Computed values

When InAlAsSb (P2221, No. 17) is calculated with PET-OMat-S (machine-learned potential), the formation energy is -0.21 eV/atom.
Experiment gives bulk AgGaS2 (I-42d) a band gap of 2.7 eV (300 K, thermal gap). We ran PBE0@PBE on a (110)-oriented chalcopyrite AgGaS2 surface (I-42d, No. 122) (8.2 Å film) and found that its computed smallest direct gap is 3.426 eV.
We ran DFT (PBEsol) on a neutral V vacancy in V2AlO4 (I41/amd) (28-atom cell) and found that its density of states within about 0.4 eV of the Fermi level is 0.522 states/eV per atom, its spin polarisation near the Fermi level is 18.16 %, its net spin moment of the cell is 1.646 μB and its largest spin moment on one atom is 1.899 μB.
Experimentally, undoped NaNO2 (Imm2) has an optical gap of 3.14 eV (293 K). We ran HSE06@PBE on a neutral N monovacancy in NaNO2 (Imm2, No. 44) (32-atom cell) and found that its computed widest gap near the Fermi level is 2.812 eV, its computed gap between filled and empty levels is 2.812 eV, its net spin moment of the cell is 1 μB and its largest spin moment on one atom is 0.313 μB.